Simulation summary

- Si: the Si(001) surface with 2 B, 1 Si and 3 H added, structure b8f558: PBEsol energy difference ΔE with respect to the starting configuration -6.65 eV
- GaN defect structure 418448 (atoms added: 1 F, 1 N and 1 Si, atoms removed: 1 Ga): PBEsol energy difference ΔE with respect to the starting configuration -0.59 eV
- SiO2: α-quartz with 1 B, 2 O and 1 H added, structure b1cd42: PBEsol energy difference ΔE with respect to the starting configuration -13.66 eV
- AlN: AlN with 1 Ge, 1 O and 1 H added, and 1 Al and 2 N removed, structure ec6509: DFT (r2SCAN) energy difference ΔE with respect to the starting configuration -3.41 eV
- HfO2: polar orthorhombic HfO2 with 1 F, 1 Si and 1 H added, and 1 Hf removed, in charge state +2, structure d10086: DFT (r2SCAN) energy difference ΔE with respect to the starting configuration -1.04 eV
- TiN: the TiN(001) surface with 1 N and 4 O added, structure 96cb8f: DFT (r2SCAN) energy difference ΔE with respect to the starting configuration -8.43 eV
- MoS2: monolayer MoS2 with 1 Mo, 1 O and 2 H added, structure 41fffc: DFT (r2SCAN) energy difference ΔE with respect to the starting configuration -0.25 eV
- WSe2: monolayer WSe2 with 2 O added and 1 Se removed, structure 582aaa: PBEsol energy difference ΔE with respect to the starting configuration 0.08 eV
- Ru: the Ru(0001) surface with 4 Cl added, structure c27e5b: DFT (r2SCAN) energy difference ΔE with respect to the starting configuration -2.97 eV
- Cu: the Cu(111) surface with 3 O and 3 H added, structure d007ba: PBEsol energy difference ΔE with respect to the starting configuration -0.15 eV
- In2O3: In2O3 with 1 N and 2 Sn added, and 2 In removed, in charge state +1, structure 96e67a: DFT (r2SCAN) energy difference ΔE with respect to the starting configuration -0.37 eV
- Al2O3: the α-Al2O3(0001) surface with 2 Cl and 2 H added, structure 9530a8: PBEsol energy difference ΔE with respect to the starting configuration -1.69 eV